compound; symmetry; case; theory; remark; result
(01-12) FeF3 at the fivefold site; -; reaction Fe(hfac)3* → Fe vacancy + Fe(hfac)3(g) at a top Fe atom (originally bonded to 5 F), 1.33 nm² supercell; HSE06-D3(BJ)//r2SCAN+rVV10; "not checked against measurements; a state may be metastable; another spin state is close in energy; crowded by its periodic images"; etch product desorption energy 1.69 eV
CoH(PF3)4_ad on the CoSi(100) facet terminated by both Co and Si and already bearing N(CH3)2 at a surface density of 2.6 nm⁻²; -; supercell area of 1.56 nm²; rev-vdW-DF2; it may split as it lands; "maximum Co–P bond distance in the adsorbate 2.08 Å; maximum F–P bond distance in the adsorbate 1.58 Å; d(Co–H) in the adsorbate 1.49 Å"
reaction WOCl4(g) + 3 SiH(CH3)3(g) → W(s) + 5/2 SiCl(CH3)3(g) + 1/2 SiCl3CH3(g) + CO(g) + 3 H2(g); -; -; ωB97M-V with measured sublimation enthalpies; this method missed its lab check; change in enthalpy on reaction, ΔH, at 298 K -1.80 eV
the reactant complex of the gas-phase abstraction WH2Cp2 + F → WHCp2 + HF; -; doublet; ωB97M-V//ωB97X-D3(BJ); "not checked against measurements; strong spin-orbit coupling is left out"; enthalpy minus the summed enthalpies of the isolated reactants, all at 298 K -246.4 kJ/mol
a single Co adatom on Al(111) with Ag in a quarter of its top layer; -; -; r2SCAN+rVV10; "a lower site may have been missed; the adatom is metastable, as it's lower once it enters or rearranges the surface; functionals disagree on its spin; the added element's arrangement is assumed"; "minimum adatom–Al distance in the ground-state adsorption geometry 2.38 Å; height above the topmost atom of the clean surface at the most stable adsorption site 1.64 Å; adatom spin moment magnitude (Hirshfeld) at the preferred adsorption site 1.95 Bohr magnetons"
Mo3Si; Pm-3n; Fe on Si's site, rich limits set by the pure elements or spontaneous vacancies, ignoring other compounds; optB86b-vdW on r2SCAN geometries; not checked against measurements; "solution energy of Fe under Mo-rich conditions, relative to bulk Fe 0.31 eV; solution energy of Fe under Si-rich conditions, relative to bulk Fe 1.53 eV"
α-cristobalite SiO2(101) surface with 2.4 OSi(CH3)3 and 2.4 OH groups per nm²; -; "surface C atom (bonded to 3 H, and to C of the adsorbate; 0.1 Å below the adsorbate-free surface's top heavy atom) beside reacted COS (turned into C2H3OS (with CH3 from the slab, on Si)), adsorbate coverage of 0.61 per nm²"; r2SCAN ΔSCF on r2SCAN+rVV10 geometries; "its lab check passed, but had no case like this; one of several forms of this termination; other products may be lower"; C 1s core ionization energy (relative to the vacuum level of the surface with no adsorbate, calibrated using one experimental peak) 290.02 eV
AuAl2; Fm-3m, no. 225; isolated [100] nanowire with a diameter of 0.83 nm, made, 18 atoms per unit cell, composition Al12Au6, T = 300 K, transport along the wire axis; PBEsol + non-self-consistent spin-orbit coupling on rescaled r2SCAN geometries; not checked against measurements; "ballistic Landauer conductance at μ − EF = -0.2 eV 3.18 G₀; ballistic Landauer conductance at μ − EF = -0.1 eV 3.81 G₀; ballistic Landauer conductance at μ − EF = +0.1 eV 4.20 G₀; ballistic Landauer conductance at μ − EF = +0.2 eV 4.19 G₀"
amorphous In-Ga-Zn oxide (In:Ga:Zn = 1:3:2); -; "Zn atom (bonded to 5 O; 3.85 Å from the defect) at an O vacancy holding one H (charge -1; as H on metal; the missing O was bonded to 2 Ga and 2 Zn; nearest metals Ga at 1.8 Å, Zn at 2.2 Å, Ga at 2.4 Å, Zn at 3.3 Å and Ga at 3.6 Å)"; LAK on r2SCAN geometries; "such values missed their lab check; a learned potential made the glass; metals trap two of the electrons, and in HSE06 such forms are almost never as stable as charge +1"; ⁶⁷Zn C_Q -15.3 MHz
MoS2; -; lattice Mo atom given an initial recoil energy, 2H, 6-fold S-coordinated PKA, 150 atoms, T = 0 K, r2SCAN+rVV10 lattice constants, PKA direction [-1 0.73 0.27 -0.02] at 55° to a bond, impact parameter 0.8 Å on the Mo atom 3.1 Å ahead, one run, E_PKA = 42.8 eV; r2SCAN molecular dynamics; -; "potential energy relative to the perfect crystal at 6.13 fs 3.53 eV; potential energy relative to the perfect crystal at 10 fs 7.46 eV; potential energy relative to the perfect crystal at 14.1 fs 10.75 eV; potential energy relative to the perfect crystal at 20.09 fs 16.54 eV; potential energy relative to the perfect crystal at 29.91 fs 19.86 eV; potential energy relative to the perfect crystal at 46.35 fs 22.01 eV"
conversion of Ni(CH3C(CH2)CH3) to Ni plus CH3C(CH2)CH3 (all adsorbed) on a NiAl(100) slab terminated by Al atoms; -; -; rev-vdW-DF2; "this method missed its lab check; the barrier may be too low, as DFT didn't follow the whole path"; Ea from the adsorbed reactant 0.80 eV
a-InGaZnO (In:Ga:Zn = 3:2:1); -; "O atom (bonded to 2 In, 1 Ga and 1 Zn; to 1 In, 1 Ga and 2 Zn without the defect; 3.52 Å from the defect) at interstitial H (charge -1; as a hydroxyl; nearest metals Ga at 2.4 Å, In at 2.8 Å, Zn at 2.9 Å, Zn at 3.0 Å and Ga at 3.6 Å)"; HSE06 on r2SCAN geometries; "such values missed their lab check; a learned potential made the glass; it may ionize in a larger cell; metals trap two of the electrons, and in HSE06 such forms are almost never as stable as charge +1; includes a lasting rearrangement of the glass"; ¹⁷O quadrupolar coupling constant C_Q 1.15 MHz
Ti; P63/mmc; Be migration by the interstitial mechanism; optB86b-vdW on r2SCAN geometries; not checked against measurements; solution energy at the highest saddle point, relative to bulk Be 2.11 eV
amorphous In-Ga-Zn oxide (In:Ga:Zn = 2:1:2); -; "O atom (bonded to 1 In and 3 Zn; 3.63 Å from the defect) at interstitial H (charge +1; as a hydroxyl; nearest metals Zn at 2.5 Å, In at 2.6 Å, In at 2.7 Å, Zn at 2.9 Å and In at 3.1 Å)"; r²SCAN; "such values missed their lab check; a learned potential made the glass"; "¹⁷O quadrupolar coupling constant C_Q -3.58 MHz; asymmetry parameter of the nuclear quadrupole interaction 0.55"
fluorinated m-HfO2 (001) with bridging F at 7.6 per nm²; -; recoil ejection of F from the surface, 50° off-normal (outward) kick at a random open azimuth on the outermost F atom, 2-fold F-Hf bonded to the surface, 1.06 nm² surface cell at 0 K; r2SCAN+rVV10 on r2SCAN geometries; not checked against measurements; neutral F removal energy at frozen geometry 7.41 eV
defect complex of an oxygen vacancy and an added nitrogen atom near the a-Al2O3/a-InGa3Zn2O8 heterointerface; -; z = 0.8 Å into amorphous InGa3Zn2O8, with z = 0 at interface 2; HISS; "one site in one model; a metastable level in HSE06; the glass itself may hold the carrier; the passivant doesn't stay bonded at the defect; includes a wider rearrangement of the stack; an unsure charge correction; the same calculation in HSE06 missed its lab check"; +4/+3 trap level above the valence band edge of amorphous InGa3Zn2O8 3.67 eV
gaseous Sn(OH)(iPr-amd); -; name: (N,N'-diisopropylacetamidinato)(hydroxo)tin; ωB97M-V//ωB97X-D3(BJ); the ion is at best metastable; "contribution of tin 5p atomic orbitals to the molecular orbital holding the excess electron in the relaxed anion 89 %; contribution of oxygen 2p atomic orbitals to the molecular orbital holding the excess electron in the relaxed anion 4 %; root-mean-square radius of the excess electron's orbital at the optimized anion geometry 2.3 Å"
isolated Ir adatom at the B-type step (triangular microfacet) on Au(111); -; -; transition-state theory on r2SCAN+rVV10; "this method missed its lab check on barriers; the adatom is metastable, as it's lower once it enters or rearranges the surface; functionals disagree on its spin; only a scale, as the barrier is under 3 kT"; on-terrace surface-diffusion hopping rate per path at 400 °C 1.7e+11 s⁻¹
H3O⁺-mediated Si–C bond hydrolysis in Si(OH)3–CH3 (low-k SiCOH cluster model) in aqueous solution; -; 1 M etchant, +2 explicit H2O, dissociative route; PBE0-D3(BJ)/SMD//B3LYP-D4; "this method missed its lab check; probably too high, as the hydronium must stay beside the bond"; "Gibbs energy of activation at 25 °C taken as the largest increase from the reactants or any preceding minimum 156.8 kJ/mol; log10 of the pseudo-first-order Eyring rate constant per bond in s⁻¹ at 25 °C and 1 mol/L etchant -14.7"
baddeleyite (ZrO2); -; Fe(Zr), total magnetic moment 6 μB for q = +2 and 5 μB for q = +1; DD-r2SCAN; "the host also self-traps holes; such values missed their lab check"; vertical photoionisation energy for hole release from charge state +2 2.09 eV
the reaction MoCp2Cl2* → Mo(cyclo[CCHCHCHCH])CpCl2* + H* on Mo(110) precovered with 5.7 CH3 per nm²; -; 1.75 nm² cell; rev-vdW-DF2; "this method missed its lab check on clean surfaces' barriers; an adsorbed state may be short-lived"; Ea from the adsorbed reactant 0.24 eV
O vacancy with added NH near the interface of SiO2 on the polar faces of GaN; -; GaN(0001)/a-SiO2, Ga face, interface 1, distance 0.7 Å into a-SiO2; HSE06; one site in one model; "M_tot (spin) for charge state +1 1 Bohr magnetons; highest Hirshfeld atomic spin density, on N, q = +1 0.72 Bohr magnetons"
near-interface Si vacancy, HfO2/SiO2 on (110) Si; -; 2.7 Å into the Si from interface 4, the lower (110) face of Si against SiO2, at a site bonded to 4 Si; HSE06; "one site in one model; a nearby site is lower; a lower state of another sort isn't counted; this method missed its lab check"; "Et − Ev (0/-1), Si 0.67 eV; CTL (0/-1) depth below the Si CBM 0.46 eV; 0/-1 trap level above the valence band edge of amorphous HfO2 3.25 eV; EC − Et (0/-1, a-HfO2) 2.31 eV; 0/-1 trap level above the valence band edge of amorphous SiO2 4.25 eV; EC − Et (0/-1, a-SiO2) 3.22 eV"
Ti2CN; I41/amd, no. 141; diffusion of interstitial In, alloy with ordered site occupancies; PBEsol on r2SCAN geometries; not checked against measurements; "activation energy for migration in the [100] direction 2.28 eV; in-plane migration barrier, (001) plane 2.47 eV; migration energy for three-dimensional diffusion 2.70 eV; solution energy at the highest saddle point, relative to bulk In 14.56 eV; ΔE (true interstitial − most stable form, on a host atom's site) 1.69 eV; migration barrier for purely interstitial diffusion, without occupying a host lattice site 0.59 eV"